Calculated properties

trigonal Bi2GaIn (11-20) (P3m1, No. 156), t_film = 4.6 Å | PBEsol | average nearest-neighbor distance: 2.746 angstrom | slab thickness between the outermost nuclei: 3.141 angstrom | minimum interatomic distance: 2.703 angstrom
monoclinic SnGeSb2Te5 (010) (Cm, No. 8), t_film = 9.2 Å | PBEsol | average nearest-neighbor distance: 2.864 angstrom | slab thickness between the outermost nuclei: 6.845 angstrom | minimum interatomic distance: 2.703 angstrom
CdBe4S3Se2 (R3m), (11-20) surface, 5.4 Å film | r2SCAN | average nearest-neighbor distance: 2.117 angstrom | slab thickness between the outermost nuclei: 4.496 angstrom | minimum interatomic distance: 2.011 angstrom
orthorhombic Sr3P4 (010) (Fdd2, No. 43), t_film = 12.9 Å | r2SCAN | average nearest-neighbor distance: 2.582 angstrom | slab thickness between the outermost nuclei: 11.42 angstrom | minimum interatomic distance: 2.219 angstrom
trigonal Sn2GeSe6 (P-31m, No. 162), two-dimensional (2D) nanosheet, 2L | PBE+D3(BJ) | average nearest-neighbor distance: 2.622 angstrom | height difference Δz between the highest and lowest atoms: 9.137 angstrom | average spacing between neighboring layers: 6.004 angstrom
tetragonal Au2Mn (001) (I4/mmm, No. 139), t_film = 17.4 Å | PBEsol | average nearest-neighbor distance: 2.746 angstrom | slab thickness between the outermost nuclei: 15.87 angstrom | minimum interatomic distance: 2.738 angstrom
rhombohedral Al2AgNi (11-20) (R-3m, No. 166), t_film = 8.4 Å | PBEsol | average nearest-neighbor distance: 2.492 angstrom | slab thickness between the outermost nuclei: 7.216 angstrom | minimum interatomic distance: 2.325 angstrom
monoclinic Hf3CN2 (100) (C2/m, No. 12), t_film = 4.9 Å | PBE | average nearest-neighbor distance: 2.230 angstrom | slab thickness between the outermost nuclei: 3.203 angstrom | minimum interatomic distance: 2.219 angstrom